DFT results

Formula; Functional; Result
lone Cu ad-atom on Al(100); r2SCAN+rVV10; "distance to the nearest Al atom (at the easiest hop's saddle) 2.32 Å; height above the clean surface's outermost atom (at the easiest hop's saddle) 1.60 Å; magnitude of its Hirshfeld spin moment (at the easiest hop's saddle) 0.00 μB"
lone N ad-atom directly on AlN(10-10), with no layer in between; r2SCAN+rVV10; "distance to the nearest Al atom (at the easiest hop's saddle) 1.92 Å; height above the clean surface's outermost atom (at the easiest hop's saddle) 1.76 Å; Bader charge (at the easiest hop's saddle) -0.77 e; magnitude of its Hirshfeld spin moment (at the easiest hop's saddle) 1.88 μB"